DFT results

Crystal, Space group, Theory, Result
SrCdTi₂O₆, C2/c, r2SCAN shifted to the HSE06 gap, "E_onset (direct absorption, α = 1/μm) 5.03 eV; computed optical absorption onset relative to E_g 0.26 eV; E_onset (direct absorption, α = 10/μm) 5.28 eV; α_dir(589 nm) 0.00 per μm; ideal solar conversion efficiency of a 0.5 micron thick PV cell without phonon-assisted absorption 0.0 %"
La2Mg4RhIr, Amm2, DFT (r2SCAN), DOS at E_F 0.65 per eV per atom
CrMn₂Ru₅, Cm, DFT (r2SCAN), number of electrons in occupied 3d states per Cr atom 4.9; E_F-referenced center of mass of the occupied Cr 3d partial DOS -2.10 eV; number of electrons in occupied 3d states per Mn atom 5.6; E_F-referenced center of mass of the occupied Mn 3d partial DOS -2.82 eV; number of electrons in occupied 4d states per Ru atom 7.3; E_F-referenced center of mass of the occupied Ru 4d partial DOS -2.89 eV
DyGa₃, R-3m, DFT (r2SCAN), shear modulus 49.6 GPa; E 123 GPa; Poisson's ratio σ 0.24; crystal density 8.17 g/cm3; bulk modulus B 77.5 GPa; universal elastic anisotropy index 0.09
RbAlF4, P4/mbm, DFT (r2SCAN), K/G 1.42; longitudinal sound velocity v_L 5.13 km s⁻¹; transverse wave speed c_T 3.09 km s⁻¹; Debye sound velocity v_D 3.42 km s⁻¹; Debye characteristic temperature 425 K; theoretical minimum κ_L 1.1 W/(m·K)
ScHf₄C₃N₂, R-3m, DFT (r2SCAN), minimum Hf–C interatomic distance 2.26 Å; minimum Sc–N interatomic distance 2.28 Å
Ba₂Ag₃AuSn₄, P-4m2, DFT (r2SCAN), minimum Ag–Sn interatomic distance 2.78 Å; minimum Au–Sn interatomic distance 2.80 Å; minimum Ba–Sn interatomic distance 3.68 Å
Y₅Sn₃P, P6₃/mcm, DFT (r2SCAN), Im ε_inter at ħω = 3 eV 10; Im ε_inter at ħω = 5 eV 8.8
Zr5Mn4Fe, P4/mmm, r2SCAN + spin-orbit coupling, anisotropy constant K 0.84 MJ/m³; magnetocrystalline anisotropy energy 0.19 meV per magnetic atom; magnetocrystalline anisotropy field μ₀H_A 2.9 T; magnetic hardness parameter √(K/(μ₀M_s²)) 1.41; theoretical (BH)_max 106 kJ/m³; spin magnetization 0.73 T
Y₃Mg₃Cu₂Ga, P-62m, DFT (r2SCAN), "plasma frequency ω_p 3.35 eV; v_F,rms 3.76 ×10⁵ m/s; figure of merit ρ_0λ 18.3 ×10⁻¹⁶ Ω m²; smallest intraband plasma frequency 2.42 eV; Drude plasma energy (maximum over directions) 4.68 eV; electrical resistivity times electron mean free path (ρ·λ) for transport along the best axis 10.0 ×10⁻¹⁶ Ω m²"
Ba₂Pt₄Zn₃Ga, P-4m2, DFT (r2SCAN), Im ε_inter at ħω = 0.5 eV 50; Im ε_inter at ħω = 0.75 eV 31; Im ε_inter at ħω = 1 eV 31; Im ε_inter at ħω = 1.25 eV 26; Im ε_inter at ħω = 1.5 eV 28; Im ε_inter at ħω = 2 eV 15
CaY2VO6, P1, r2SCAN+U, number of electrons in occupied 4d states per Y atom 1.2; occupied Y 4d band centre relative to the VBM -3.74 eV; number of electrons in occupied 3d states per V atom 2.9; occupied V 3d band centre relative to the VBM -3.44 eV; number of electrons in occupied 2p states per O atom 5.0; occupied O 2p band centre relative to the VBM -3.16 eV
Ti₃Co₄In, R-3m, DFT (r2SCAN), ΔH_f -0.36 eV/atom
Rh₅Pt₁₂Ag, C2/m, DFT (r2SCAN), "unsigned on-site spin magnetic moment (Rh, w/ SOC) 0.81 μB; unsigned on-site spin magnetic moment (Pt, w/ SOC) 0.27 μB; total m_s (with SOC) 7.10 μB per formula unit"
C₉H₁₁Cu₂N₁₅, P-1, r2SCAN+rVV10, ΔH_f 0.13 eV/atom
C₈H₁₂I₂N₄Se₂, P-1, hybrid DFT (HSE06), computed bandgap 2.95 eV